DFT results

Compound & Case & Functional & Remark & Mean strontium–ligand distance [Å] & Smallest nearest-neighbor distance around Sr [Å] & CN_eff(Sr) & max. Sr displacement from ideal site [Å] & Mean titanium–ligand distance [Å] & Smallest nearest-neighbor distance around Ti [Å] \\
\hline
perovskite SrTiO3 & (001) film clamped to the lattice of SrVO3, space group I4cm & r²SCAN+rVV10 & not checked against measurements & 2.700 & 2.557 & 11.0 & 0.07 & 1.932 & 1.879 \\